crystal & space group & system & functional & result \\
\hline
CuAl$_3$ & No. 164 & - & WC & calculated bandgap 0.00 eV \\
(11-20) ZrNbC$_2$ surface & No. 166 & 9.6 Å thick layer & SevenNet-0 (machine-learned potential) & specific surface energy 2.83 J m⁻² \\
Si4Ge3Sn & P3m1 & Pb substituting for Sn, 1 in 4 & MACE-MPA-0 (machine-learned potential) & ΔE$_{sub}$ 0.75 eV \\
Mo2S3Se & Pm & sheet, 2 layers & rVV10 & calculated lowest direct band-gap energy E$_{dir}$ 1.112 eV \\
VMoB$_4$ & No. 47 & - & PBEsol & cell parameter a 3.023 Å; b 3.093 Å; cell length c 5.242 Å \\
(1 0 0) SrAgCoAs$_2$ surface & No. 129 & 4.4 Å thick layer & PBE & density of electronic states g(E) within roughly 0.2 eV on either side of the Fermi level 0.724 states/eV per atom \\
(1 1 0) CdPdO$_2$ surface & No. 53 & 7.0 Å thick layer & HSEsol & ionization energy 6.35 eV \\
ZrTa$_7$C$_8$ & No. 10 & - & PBEsol & E$_f$ -0.71 eV atom⁻¹ \\